AlN(000-1) under H coverage, reaction AlCH3(g) → AlCH3* (adsorption of a growth species), H on three of every four top atoms, 1.00 nm² cell by HSE06-D3(BJ)//r2SCAN+rVV10 (remark: not checked against measurements; includes a rearrangement of the surface) → ΔE_ads, negative for binding -1.76 eV
atomic F on the Si/Ti-terminated TiSi(210) surface, axes b < c < a, 1.0 F atoms/nm², most stable site by rev-vdW-DF2 (remark: this method missed its lab check on pure metals) → reaction energy of HF(g) → F* + ½ H2(g), negative if exothermic -1.50 eV
N* on Nb(110), 1.6 N atoms per nm², energetically preferred site by RPBE on rescaled rev-vdW-DF2 geometries (remark: the same calculation in rev-vdW-DF2 missed its lab check on pure metals) → E_ads(N) vs. NH3(g) − 3/2 H2(g) (exothermic if < 0) -1.43 eV
Si* on Cu(110), 1.8 Si atoms per nm², energetically preferred site by rev-vdW-DF2 (remark: this method missed its lab check on pure metals) → ΔE_ads(Si) with respect to solid Si, exothermic negative -0.27 eV
one HCl molecule on free-standing monolayer h-BN with a 13-atom hole of the three rings about one B, singly H-terminated at all 9 rim atoms by RPBE-D3(0) on r2SCAN+rVV10 geometries (remark: r2SCAN+rVV10 missed its lab check on the few such cases measured) → physisorption binding energy Eb (negative for a bound state) -0.274 eV
GaAs(110) clean surface, reaction As4(g) → As4* (adsorption of a growth species), cell cross-section 1.35 nm² parallel to the surface by rev-vdW-DF2//r2SCAN+rVV10 (remark: not checked against measurements) → ΔE_ads (negative when energetically favorable) -0.68 eV
chemisorbed C on stepped Ru(10-15), 1.0 C atoms per nm², energetically preferred site by r2SCAN+rVV10 on rescaled rev-vdW-DF2 geometries (remark: the same calculation in rev-vdW-DF2 missed its lab check on pure metals) → adsorption energy E_ads of C referenced to CH4(g) − 2 H2(g) (negative when exothermic) 1.14 eV
one O2 molecule on free-standing graphene containing a divacancy with 4 N atoms substituted at its rim by r2SCAN+rVV10 (remark: r2SCAN+rVV10 missed its lab check on the few such cases measured; the molecule can also react with the sheet) → physisorption binding energy Eb (negative for a bound state) -0.161 eV
atomic C on the Si-terminated C49-TiSi2(021) surface, axes a < c < b, 1.2 C atoms/nm², most stable site by BEEF-vdW on rescaled rev-vdW-DF2 geometries (remark: the same calculation in rev-vdW-DF2 missed its lab check on pure metals; the real surface would probably be partly covered by its own adatoms) → adsorption energy E_ads of C referenced to CH4(g) − 2 H2(g) (negative when exothermic) 1.37 eV
Cl* on W(100), 1.2 Cl atoms per nm², energetically preferred site by RPBE on rescaled rev-vdW-DF2 geometries (remark: the same calculation in rev-vdW-DF2 missed its lab check on pure metals) → reaction energy of HCl(g) → Cl* + ½ H2(g), negative if exothermic -1.97 eV
C* on Mo(100), 1.3 C atoms per nm², energetically preferred site by rev-vdW-DF2 (remark: this method missed its lab check on pure metals) → adsorption energy E_ads of C referenced to CH4(g) − 2 H2(g) (negative when exothermic) -0.26 eV
F adatom on the mixed Ni/Si-terminated NiSi(010) surface, b < a < c setting, F coverage 1.7 nm⁻², lowest-energy site by rev-vdW-DF2 (remark: this method missed its lab check on pure metals) → reaction energy of HF(g) → F* + ½ H2(g), negative if exothermic -1.57 eV
B adatom on the mixed Al/Co-terminated CoAl(110) surface, 1.5 B atoms per nm², energetically preferred site by r2SCAN+rVV10 on rescaled rev-vdW-DF2 geometries (remark: the same calculation in rev-vdW-DF2 missed its lab check on pure metals; the slab may have a lower magnetic state) → E_ads(B) vs. BH3(g) − 3/2 H2(g) (exothermic if < 0) -1.01 eV
C adatom on the mixed Al/Ru-terminated RuAl(110) surface, 1.3 C atoms per nm², energetically preferred site by BEEF-vdW on rescaled rev-vdW-DF2 geometries (remark: the same calculation in rev-vdW-DF2 missed its lab check on pure metals) → adsorption energy E_ads of C referenced to CH4(g) − 2 H2(g) (negative when exothermic) 1.37 eV